KPa2S5 (space group Immm) by r2SCAN+rVV10 => magnetization 0.059 T, spin polarisation at the Fermi level 100 %
Au2PdSn (space group I-4m2) by r²SCAN => CIELAB lightness L* 81, CIELAB a* 0.00, CIELAB b* 7, C*ab 7